Calculated properties

formula	space group	functional	result
Hf$_{7}$RbN$_{8}$	P$\bar{3}$m1, #164	r2SCAN	elongation of the equilibrium shape 1; share of the equilibrium shape on its main form of face 66 %; formation energy of a 5 nm particle -1.628 eV per atom; sphericity of the equilibrium shape 0.67
Ba$_{4}$Te$_{3}$	R$\bar{3}$m, #166	r2SCAN+rVV10	elongation of the equilibrium shape 1; flatness of the equilibrium shape 1.13; mean surface energy of the equilibrium shape 0.37 J/m²; formation energy of a 5 nm particle -1.601 eV per atom
Sc2TeSe	R3m	r2SCAN+rVV10	elongation of the equilibrium shape 1; flatness of the equilibrium shape 1.02; share of the equilibrium shape on its main form of face 64 %; mean surface energy of the equilibrium shape 0.86 J/m²; formation energy of a 5 nm particle -1.438 eV per atom; sphericity of the equilibrium shape 0.90
Pt$_{5}$Y$_{3}$Se	Pmmn, #59	r2SCAN	elongation of the equilibrium shape 1.03; flatness of the equilibrium shape 2.71; share of the equilibrium shape on its main form of face 57 %; mean surface energy of the equilibrium shape 0.77 J/m²; formation energy of a 5 nm particle -1.077 eV per atom; sphericity of the equilibrium shape 0.76
rhombohedral As$_{2}$Te$_{3}$	-	r2SCAN+D4	elongation of the equilibrium shape 1; flatness of the equilibrium shape 1.59; share of the equilibrium shape on its main form of face 32 %; mean surface energy of the equilibrium shape 0.22 J/m²; formation energy of a 5 nm particle 0.067 eV per atom; sphericity of the equilibrium shape 0.91
ZrCl$_{4}$	P2/c, #13	r2SCAN+rVV10	elongation of the equilibrium shape 2.61; flatness of the equilibrium shape 1.06; share of the equilibrium shape on its main form of face 30 %; mean surface energy of the equilibrium shape 0.13 J/m²; formation energy of a 5 nm particle -2.128 eV per atom; sphericity of the equilibrium shape 0.83
Bi$_{18}$Ti$_{12}$La$_{4}$K	C2/m, #12	r2SCAN+rVV10	elongation of the equilibrium shape 1.04; flatness of the equilibrium shape 3.53; share of the equilibrium shape on its main form of face 66 %; mean surface energy of the equilibrium shape 0.50 J/m²; formation energy of a 5 nm particle -0.408 eV per atom; sphericity of the equilibrium shape 0.70
In7AlP8	F-43m	r2SCAN+rVV10	elongation of the equilibrium shape 1; flatness of the equilibrium shape 1; share of the equilibrium shape on its main form of face 91 %; mean surface energy of the equilibrium shape 0.89 J/m²; formation energy of a 5 nm particle -0.212 eV per atom; sphericity of the equilibrium shape 0.92